DFT results

Q: What does DFT-HSE06 give for SrGe$_{3}$S$_{4}$ (#6)?
A: The theoretical band gap is 1.20 eV.

Q: What does DFT-HSE06 give for WTa$_{2}$Se$_{6}$ (#12)?
A: The theoretical band gap is 0.00 eV.

Task: estimate the DFT-HSE06 result for La$_{3}$CaN$_{4}$ (#221).
Answer: theoretical band gap 0.00 eV

Task: estimate the DFT-HSE06 result for C$_{30}$H$_{28}$N$_{2}$O$_{14}$Zn$_{3}$ (#2).
Answer: theoretical band gap 3.52 eV

Q: What does DFT-r2SCAN give for Mg$_{2}$Se$_{3}$O$_{8}$ (#2)?
A: The theoretical band gap is 4.23 eV.

Task: estimate the DFT-HSE06 result for Na3Ce2TiSe6 (C2/m).
Answer: theoretical band gap 2.04 eV

Q: What does DFT-HSE06 give for Zn$_{2}$SiF$_{8}$ (#12)?
A: The theoretical band gap is 7.23 eV.

Q: What does DFT-HSE06 give for Ca2Au9Bi (R-3m)?
A: The theoretical band gap is 0.00 eV.

Q: What does r2SCAN+rVV10 give for C$_{9}$H$_{10}$O$_{4}$ (#4)?
A: The theoretical band gap is 3.86 eV.

Task: estimate the DFT-HSE06 result for chloromenite (Cu$_{9}$O$_{14}$Se$_{4}$Cl$_{6}$).
Answer: theoretical band gap 2.76 eV

Q: What does r2SCAN+rVV10 give for BaAsSe$_{3}$ (#14)?
A: The theoretical band gap is 1.84 eV.

Q: What does DFT-r2SCAN give for RhCo$_{2}$Fe$_{8}$ (#12)?
A: The theoretical band gap is 0.00 eV.

Task: estimate the DFT-r2SCAN result for Sr2PdAu2 (C2/m).
Answer: theoretical band gap 0.00 eV

Task: estimate the DFT-HSE06 result for Rh$_{3}$PbK$_{3}$O$_{8}$ (#166).
Answer: theoretical band gap 2.55 eV

Q: What does DFT-HSE06 give for CdLiPO$_{4}$ (#62)?
A: The theoretical band gap is 5.22 eV.

In the lab, SnAlAgSe4 (tetragonal) shows a band gap of 1.85 eV.
Q: What does DFT-HSE06 give for SnAlAgSe$_{4}$ (#74)?
A: The theoretical band gap is 0.62 eV.

Q: What does r2SCAN+U give for Cr$_{2}$Ga$_{2}$Bi$_{2}$O$_{9}$ (#55)?
A: The theoretical band gap is 2.05 eV.

Task: estimate the DFT-HSE06 result for Bi$_{2}$Ba$_{3}$F$_{12}$ (#1).
Answer: theoretical band gap 6.77 eV

Q: What does DFT-HSE06 give for ZnYRbBr$_{6}$ (#149)?
A: The theoretical band gap is 4.63 eV.

Q: What does DFT-HSE06 give for W$_{2}$Rb$_{2}$O$_{7}$ (#55)?
A: The theoretical band gap is 3.35 eV.

Task: estimate the DFT-HSE06 result for ordered Rb$_{1.5}$Na$_{0.5}$OsO$_{4}$ (#164).
Answer: theoretical band gap 2.45 eV

Q: What does DFT-r2SCAN give for In$_{11}$Pd$_{6}$Y$_{5}$ (#65)?
A: The theoretical band gap is 0.00 eV.

Task: estimate the DFT-r2SCAN result for Cu$_{6}$GeMoS$_{8}$ (#216).
Answer: theoretical band gap 0.14 eV

Q: What does DFT-HSE06 give for Ba$_{3}$Ca$_{2}$P$_{3}$O$_{12}$F (#176)?
A: The theoretical band gap is 6.94 eV.